surface reaction CH2C_ads → CH2_ads + C_ads at the Al-terminated (100) surface of NiAl by harmonic transition-state theory on rev-vdW-DF2 (remark: this method missed its lab check on barriers) → log₁₀ of the forward rate constant kf (s⁻¹) at 200 °C -1.4, log₁₀ of the forward rate constant kf (s⁻¹) at 300 °C 1.1, log₁₀ of the forward rate constant kf (s⁻¹) at 400 °C 2.9, 300 °C reverse rate constant per site at unit coverages, log10(k/s⁻¹) -6.4
bixbyite In2O3 [Ia-3], Zn on In's site next to Zr on In's site, charge +1, spin 1/2, on the In site with 6 O at a mean 2.19 Å and the In site with 6 O at a mean 2.19 Å, about C1 symmetry, nucleus: O with 4 In at 2.15 to 2.27 Å, 2.66 Å from the atom with the most spin by r2SCAN on HSE06 geometries (remark: in a test radical the isotropic part was over 25% off the all-electron value) → isotropic ¹⁷O HFCC -17.7 MHz, electron–nuclear dipolar coupling constant T for ¹⁷O (A∥ = A_iso + 2T) -19.4 MHz
amorphous In-Ga-Zn oxide (In:Ga:Zn = 5:1:6), O atom (neighbours Ga at 1.87 Å (which has 4 O), In at 2.13 Å (6 O), In at 2.35 Å (6 O), In at 2.43 Å (5 O)), defect-free, quenched sample 7 by DFT (r2SCAN) (remark: not checked against measurements; a learned potential made the glass) → initial-state oxygen 1s core-electron binding energy minus its mean value in the film without defects 0.07 eV
hydrolysis of the Ge-H bond of Ge(GeH3)(SiH3)2-H (SiGe cluster model) in water, 3 further explicit waters, in pure water, direct path with no adduct by ωB97M-V/C-PCM//B3LYP-D4 (remark: this method missed its lab check) → Gibbs energy change ΔG for forming the prereaction complex from the separated reactants at 25 °C 33.3 kJ mol⁻¹, Gibbs energy of the activated complex minus that of the isolated reactants at 25 °C (Ge–O formation and Ge–H rupture with transfer of hydrogen) 218.5 kJ mol⁻¹, Gibbs free energy of the product complex relative to the separated reactants at 25 °C 33.9 kJ mol⁻¹
HfSiO4 [I41/amd], Co on Hf's site, charge -3, spin 1, about C2v symmetry, nucleus: Si with 4 O at 1.60 to 1.64 Å, 3.48 Å from the atom with the most spin, mean of 2 alike by r2SCAN on HSE06 geometries → atomic spin population (Voronoi partitioning) 0.001 electrons
gaseous Te(vinyl)Cl, name: chloro(vinyl)tellurium by binary-encounter-Bethe (BEB) theory on G0W0 levels//ωB97X-D3(BJ) (remark: not checked against measurements) → σ_ion (total, electron impact, 70 eV) 14.1 Å², σ_ion (total, electron impact, 100 eV) 13.2 Å², σ_ion (total, electron impact, 200 eV) 9.93 Å², σ_ion (total, electron impact, 500 eV) 5.59 Å², σ_ion (total, electron impact, 1000 eV) 3.33 Å²
Ga2O3 [R-3c], corundum-type structure, in shear on (0001) along [2-1-10], other stresses relaxed by DFT (r2SCAN) → normal strain εn across the shear plane at γ = 1.4% 0.0 %, normal strain εn across the shear plane at γ = 3.5% 0.1 %, normal strain εn across the shear plane at γ = 7% 0.3 %, normal strain εn across the shear plane at γ = 10.5% 0.6 %, normal strain εn across the shear plane at γ = 12.2% 0.9 %, normal strain εn across the shear plane at γ = 14% 1.2 %
a-GaZnO (Ga:Zn = 1:1), Ga atom (bonded to 4 O; 3.86 Å from the defect) at interstitial H (charge -1; as H on metal; nearest metals Zn at 1.7 Å, Ga at 1.8 Å, Zn at 3.1 Å, Zn at 3.2 Å and Ga at 3.2 Å) by HSE06 on r2SCAN geometries (remark: such values missed their lab check; a learned potential made the glass; usually not the lowest form at this charge) → quadrupole interaction constant C_Q of the ⁷¹Ga nucleus -25.5 MHz
GaSe/GaSe bilayer at 0° twist with its top layer translated halfway from AbbA BccB to AbbA CaaC registry, at -4% biaxial strain, sites lettered from the bottom, anions in capitals by rev-vdW-DF2 (remark: not checked against measurements; sensitive to the choice of valence shells) → total energy minus that of the AbbA BccB stacking sequence 11.50 meV per unit cell, perpendicular distance between facing atomic planes of neighbouring layers 3.386 angstrom
intermediate of the gas-phase ligand exchange Hf(N(CH3)2)4 + AlH(CH3)2 → HfH(N(CH3)2)3 + Al(N(CH3)2)(CH3)2, singlet, with both the old and the new bonds by ωB97X-D3(BJ) → Hf–N distance (bond broken in the reaction) 2.24 angstrom, Hf–N Mayer BO (bond cleaved in the reaction) 0.57, Al–H distance (bond broken in the reaction) 1.68 angstrom, Al–H Mayer BO (bond cleaved in the reaction) 0.58, Hf–H separation for the bond created by the reaction 2.13 angstrom, Hf-H Mayer bond order (bond formed by the reaction) 0.37
the aqueous cleavage of the Ge-H bond of Ge(SiH3)3-H (a cluster model of SiGe) by F⁻ with NH4⁺, 3 further explicit waters, etchant at 1 mol/L, its parts already together, direct path with no adduct by ωB97M-V/SMD//B3LYP-D4 (remark: this method missed its lab check; the change with temperature is unreliable; ωB97M-V's barriers for Ge and SiGe are far above those from measured etch rates) → Gibbs free energy barrier at 80 °C (largest rise from the reactants or any preceding minimum) 161.2 kJ mol⁻¹, log10(k_Eyring/s⁻¹) per bond at 80 °C with 1 mol/L pre-associated etchant -11.0
OH-terminated amorphous Al2O3 (7.2 OH nm⁻²), Zr atom (in C8H25N4Zr; bonded to 4 N, and to 2 O of the surface) of reacted Zr(NMe2)4 (turned into C8H25N4Zr (with H from the slab, on O)), coverage 0.45 per nm² by HSE06 ΔSCF on r2SCAN+rVV10 geometries (remark: not checked against measurements; one small patch, and a learned potential made the glass; the surface is metastable, as it has a lower form; other products may be lower; less sure for a transition metal in a compound) → core-level Zr 3d5/2 binding-energy shift relative to Zr bonded to 4 N in gaseous Zr(NMe2)4 0.17 eV